{"compound": "α-cristobalite SiO2(101) with 4.9 single silanols per nm²", "system": "band of the torsion of OH bonded to Hf (one mode per cell) at the reacting site after the step Hf-O-H* + TiCl4 → Hf-O-TiCl3* + HCl (earlier: HfCl4 binds at O-H and loses Cl as HCl, then H2O replaces the grafted group's Cl with OH, releasing HCl (three times)), 1.6 nm² cell", "method": "rev-vdW-DF2", "remark": "such values missed their lab check in r2SCAN+rVV10; the product may have lower forms; less sure, as it couples to atoms that were held", "harmonic vibrational wavenumber ν̃ [1/cm]": 322}